Computed values

We ran r²SCAN on rhombohedral GeTe (R3m) (polar rhombohedral phase, resolved shear on (01-1-1) in [10-11], other stresses zero) (remark: this method missed its lab check; the functionals may not fail in the same way) and found that its normalized ideal shear strength τ_max/G is 0.040.